Computed values

DFT-HSE06 gives 3C-germanium carbide a computed band gap of 2.4 eV.
GW (G₀W₀@LDA) predicts that antifluorite Rb2Se [Fm-3m] has a computed band gap of 3.2 eV.
DFT-PBE gives tetragonal AlBAs2 [No. 115] a computed band gap of 0.7 eV.
HSE06@PBE gives monoclinic silicon(IV) oxide [No. 9] a computed band gap of 7.5 eV. Measurements on SiO2 (phase not stated) find a band gap of 9.0 eV (300 K).